When Rh2Nb5Ta5 (space group #12) is calculated with r2SCAN, the average QTAIM charge of Ta is 0.15 e, the average QTAIM charge of Nb is 0.40 e and the average QTAIM charge of Rh is -1.36 e.

We ran r2SCAN+rVV10 on C30H26Cu3N4O10 (space group #2) and found that its average QTAIM charge of N is -0.85 e, its average QTAIM charge of H is 0.14 e, its average QTAIM charge of Cu is 1.20 e, its average QTAIM charge of C is 0.27 e and its average QTAIM charge of O is -1.19 e.

When Sc6BS5 (space group #12) is calculated with r2SCAN, the average QTAIM charge of Sc is 1.66 e, the average QTAIM charge of B is -2.33 e and the average QTAIM charge of S is -1.52 e.

When Tl2GeS3 (space group #12) is calculated with r2SCAN+rVV10, the average QTAIM charge of Tl is 0.62 e, the average QTAIM charge of Ge is 1.38 e and the average QTAIM charge of S is -0.87 e.

We ran r2SCAN on Cs3HSe2O8 (space group #15) and found that its average QTAIM charge of Cs is 0.91 e, its average QTAIM charge of H is 0.64 e, its average QTAIM charge of Se is 2.93 e and its average QTAIM charge of O is -1.15 e.

We ran r2SCAN on MgB2C2 (space group #64) and found that its average QTAIM charge of Mg is 1.70 e, its average QTAIM charge of B is 1.82 e and its average QTAIM charge of C is -2.67 e.

We ran r2SCAN+rVV10 on C7H13CoN12 (space group #2) and found that its average QTAIM charge of Co is 1.32 e, its average QTAIM charge of C is 0.23 e, its average QTAIM charge of N is -0.45 e and its average QTAIM charge of H is 0.19 e.

We ran r2SCAN on PdP2 (space group #205) and found that its average QTAIM charge of Pd is 0.03 e and its average QTAIM charge of P is -0.01 e.

When Ga2PdRh (space group #123) is calculated with r2SCAN, the average QTAIM charge of Rh is -0.67 e, the average QTAIM charge of Pd is -0.51 e and the average QTAIM charge of Ga is 0.59 e.

We ran r2SCAN on PtIrRh2La8 (space group #10) and found that its average QTAIM charge of La is 1.10 e, its average QTAIM charge of Rh is -2.12 e, its average QTAIM charge of Ir is -2.33 e and its average QTAIM charge of Pt is -2.19 e.

When Pt4PdTi5 (space group #123) is calculated with r2SCAN, the average QTAIM charge of Ti is 1.38 e, the average QTAIM charge of Pd is -1.23 e and the average QTAIM charge of Pt is -1.42 e.

We ran r2SCAN on Lu4Ni13C4 (space group Cmmm) and found that its average QTAIM charge of Lu is 1.68 e, its average QTAIM charge of Ni is -0.22 e and its average QTAIM charge of C is -0.98 e.

We ran r2SCAN on CrB-type YCo (space group Cmcm) and found that its average QTAIM charge of Y is 1.49 e and its average QTAIM charge of Co is -1.49 e.

We ran r2SCAN on RhNiS4 (space group #14) and found that its average QTAIM charge of Ni is 0.71 e, its average QTAIM charge of Rh is 0.51 e and its average QTAIM charge of S is -0.31 e.

We ran r2SCAN on BeAcGeH (space group #156) and found that its average QTAIM charge of Ac is 1.75 e, its average QTAIM charge of Be is 1.37 e, its average QTAIM charge of Ge is -2.27 e and its average QTAIM charge of H is -0.86 e.

When Li3BP2O8 (space group #2) is calculated with r2SCAN, the average QTAIM charge of Li is 0.91 e, the average QTAIM charge of B is 2.46 e, the average QTAIM charge of P is 3.89 e and the average QTAIM charge of O is -1.62 e.